Crystal, Space group, System, Theory, Remark, Surface formation energy [J/m²]
strontium platinum silicide (Sr2Pt4Si3), No. 119, "(100) face, thickness t = 6.2 Å", r2SCAN+D3(BJ)-ATM, doubtful: it includes the strain energy of another functional's geometry, 1.34
Y3Cu2Zn4 intermetallic, No. 12, "(001) face, thickness t = 7.6 Å", PBEsol, -, 1.22